First-principles data

rMGGAC predicts that chalcopyrite AgInSe2 (I-42d) (+2.4% uniaxial strain along [001]) (remark: doubtful: the run may have ended in a false, metastable or unconverged electronic or spin state) has a median photon energy hν for optical transitions of 5.463 eV.
r2SCAN predicts that Ba2CdSe2F2 (P-4m2) (+2.4% shear strain between [100] and [001]) has a median photon energy hν for optical transitions of 6.061 eV, a strain energy per atom of 1.414 meV per atom and a shear stress of 0.751 GPa.
TASK gives TaSrNO2 (No. 26) (uniaxial strain ε = +1% along [010]) a median photon energy hν for optical transitions of 7.582 eV.
mBJ predicts that MgZn3Se2Te2 (Cmm2) has a median photon energy hν for optical transitions of 5.882 eV.
r2SCAN predicts that YSbCu2Te4 (P2/m) has a median photon energy hν for optical transitions of 2.989 eV.
rev-vdW-DF2 gives Al6TeSe2S3 (No. 156) (at the lattice parameters of Ga6TeSe2S3) a median photon energy hν for optical transitions of 4.969 eV.
MN15-L gives Na2Se5 (C2/m) (+2.25% shear strain between [001] and [010]) a median photon energy hν for optical transitions of 3.233 eV.
HSE06+BSE predicts that tin(IV) oxide (SnO2) (No. 40) has a median photon energy hν for optical transitions of 6.080 eV.
SOGGA11 gives sulfur(VI) oxide (SO3) (No. 114) a median photon energy hν for optical transitions of 10.57 eV.
evGW0@r²SCAN gives SnAg2SrS3Se (No. 1) a median photon energy hν for optical transitions of 6.035 eV.
TASK predicts that YInCu2Te4 (P2/m) has a median photon energy hν for optical transitions of 3.736 eV.
LDA predicts that Ca3MgS4 (Cmmm) has a median photon energy hν for optical transitions of 5.988 eV.
PBEsol gives Sc4P2SbAsO16 (No. 71) (uniaxial strain ε = +1.2% along [010]) a median photon energy hν for optical transitions of 8.240 eV, a strain energy per atom of 1.305 meV per atom and a uniaxial stress (+ tensile, − compressive) of 3.758 GPa.
TPSS gives Pd3Ti3GeSi2 (No. 44) a median photon energy hν for optical transitions of 2.388 eV.
r2SCAN predicts that diamond cubic Si (Fd-3m) has a median photon energy hν for optical transitions of 4.163 eV and a ΔE (vs. P43212 phase) of -207.6 meV per atom.
r2SCAN predicts that β-silver gallate (-0.5% (100) biaxial strain) has a median photon energy hν for optical transitions of 6.727 eV, a strain energy per atom of 0.192 meV per atom and a mean biaxial stress (tension positive) of -0.391 GPa.